Simulation summary

compound & space group & system & functional & remark & result \\
\hline
Al2S3 & Cm & - & DFT (PBEsol) & doubtful: it relaxed to a cell whose proportions differ from the given one's by over 8% & harmonic average of the effective mass of holes over crystal directions 1.066 m₀ \\
TlAsS2 & P-1 & sheet, 1 layer & GLLB-SC & doubtful & harmonic average of the effective mass of holes over crystal directions 2.443 m₀ \\
orthorhombic K$_3$NbO$_2$Se$_2$ & Fmm2 & - & rMS-RPBEl & - & harmonic average of the effective mass of holes over crystal directions 2.364 m₀ \\
rhombohedral Pb$_2$Sn$_2$S$_3$Se & R-3m & - & LAK & doubtful & harmonic average of the effective mass of holes over crystal directions 0.117 m₀ \\
Mg2CdZnTe4 & R3m & - & DFT (PBEsol) & - & harmonic average of the effective mass of holes over crystal directions 0.274 m₀; Hill shear modulus 14.06 GPa; isotropic Young's modulus in the Voigt–Reuss–Hill (VRH) scheme 37.75 GPa; elastic stiffness constant C$_{11}$ 61.71 GPa; elastic stiffness constant C$_{12}$ 29.42 GPa \\
orthorhombic Fr$_5$Br$_4$I & Immm & - & TASK & doubtful & harmonic average of the effective mass of holes over crystal directions 1.594 m₀ \\
GaAl4PSb4 & Imm2 & - & WC & - & harmonic average of the effective mass of holes over crystal directions 0.307 m₀ \\
rhombohedral In$_4$Al$_2$P$_3$As$_3$ & R3 & - & DFT-LDA & - & harmonic average of the effective mass of holes over crystal directions 0.109 m₀ \\
rhombohedral ZnS$_2$C$_2$O$_6$F$_6$ & R-3 & - & DFT-LDA & - & harmonic average of the effective mass of holes over crystal directions 3.506 m₀ \\
Au2Cu2Al3InTe8 & C2 & - & DFT-LDA & - & harmonic average of the effective mass of holes over crystal directions 0.141 m₀ \\
Ga2SiGeO6 & P31m & - & DFT-LDA & doubtful & harmonic average of the effective mass of holes over crystal directions 1.036 m₀ \\
Sr5Nb2V2O15 & P3m1 & - & r2SCAN meta-GGA & doubtful & harmonic average of the effective mass of holes over crystal directions 1.591 m₀ \\
orthorhombic RaMg$_2$S$_3$ & Immm & - & HLE16 & - & harmonic average of the effective mass of holes over crystal directions 0.681 m₀ \\
orthorhombic GeC & Cmc2$_1$ & - & r2SCAN meta-GGA & - & harmonic average of the effective mass of holes over crystal directions 0.382 m₀ \\
trigonal TiSnPtSe$_6$ & P312 & - & r2SCAN meta-GGA & - & harmonic average of the effective mass of holes over crystal directions 0.594 m₀ \\
monoclinic ZrPtSe$_4$ & C2/m & - & rev-vdW-DF2 & - & harmonic average of the effective mass of holes over crystal directions 0.607 m₀ \\
cubic LiBa$_4$B$_3$N$_6$ & Im-3m & - & AK13 & - & harmonic average of the effective mass of holes over crystal directions 0.971 m₀ \\
Zr5GeN8 & I-4 & - & r2SCAN meta-GGA & - & harmonic average of the effective mass of holes over crystal directions 1.335 m₀ \\
orthorhombic MgHg$_2$S$_3$ & Cmc2$_1$ & - & r2SCAN+rVV10+SOC & - & harmonic average of the effective mass of holes over crystal directions 0.418 m₀ \\
tetragonal CsKH$_2$Br$_4$ & I422 & - & WC & doubtful & harmonic average of the effective mass of holes over crystal directions 1.078 m₀ \\
monoclinic UB$_2$O$_6$ & C2/c & - & r2SCAN+D4 & doubtful: differences from other cells or methods may come from unequal k-meshes, smearings or other settings & harmonic average of the effective mass of holes over crystal directions 4.761 m₀ \\
monoclinic Al$_5$As$_3$PSb & Cm & - & mTASK & - & harmonic average of the effective mass of holes over crystal directions 0.350 m₀ \\
trigonal TlHgInBr$_6$ & P312 & - & LAK & - & harmonic average of the effective mass of holes over crystal directions 0.845 m₀ \\
orthorhombic Rb$_2$CdFCl$_3$ & Immm & - & DFT-LDA & - & harmonic average of the effective mass of holes over crystal directions 1.122 m₀ \\
triclinic CsRb$_3$Se$_{12}$ & P1 & - & r2SCAN meta-GGA & - & harmonic average of the effective mass of holes over crystal directions 1.746 m₀; enthalpy of mixing ΔH$_{mix}$ from the P-1 end members CsSe$_3$ and RbSe$_3$ 2.178 meV per atom \\
RbK2P & Fm-3m & - & DFT-LDA & doubtful & harmonic average of the effective mass of holes over crystal directions 0.979 m₀ \\
monoclinic Sb$_3$AsSe$_6$ & P2$_1$/m & 2D sheet, 1-layer slab & vdW-DF2 & - & harmonic average of the effective mass of holes over crystal directions 1.222 m₀ \\
orthorhombic InAlS$_2$Se & Cmc2$_1$ & - & HSE06+D3 & - & harmonic average of the effective mass of holes over crystal directions 0.878 m₀ \\
tetragonal In$_3$Al$_2$AsSb$_4$ & I-4m2 & - & r2SCAN meta-GGA & - & harmonic average of the effective mass of holes over crystal directions 0.090 m₀ \\
monoclinic Mg$_2$ZnCdSSe$_3$ & Cm & - & r2SCAN meta-GGA & - & harmonic average of the effective mass of holes over crystal directions 0.482 m₀ \\
tetragonal MgTl$_2$SiTe$_4$ & I-42m & - & r2SCAN meta-GGA & - & harmonic average of the effective mass of holes over crystal directions 0.541 m₀ \\
monoclinic ScBi$_2$SbTe$_6$ & Pm & - & rVV10 & - & harmonic average of the effective mass of holes over crystal directions 0.172 m₀; Hill shear modulus 18.08 GPa; isotropic Young's modulus in the Voigt–Reuss–Hill (VRH) scheme 45.57 GPa; Poisson's ratio from the Hill-averaged bulk and shear moduli 0.260 \\